Simulation summary

We ran HSE06 on r2SCAN geometries on an O atom (bonded to 1 Ga and 2 Zn at 1.84 to 1.97 Å) in amorphous In-Ga-Zn-O (In:Ga:Zn = 1:1:2) (defect-free, quenched sample 7) (remark: such values missed their lab check; a learned potential made the glass) and found that its C_Q(¹⁷O) is 5.18 MHz.
When an O atom (bonded to 1 In, 1 Ga and 2 Zn; 3.65 Å from the defect) at interstitial H (charge +1; as a hydroxyl; nearest metals Zn at 2.4 Å, Zn at 2.4 Å, In at 2.6 Å, Ga at 2.7 Å and In at 2.9 Å) in amorphous In-Ga-Zn-O (In:Ga:Zn = 5:1:6) is calculated with HSE06 on r2SCAN geometries (remark: such values missed their lab check; a learned potential made the glass), the C_Q(¹⁷O) is -3.38 MHz.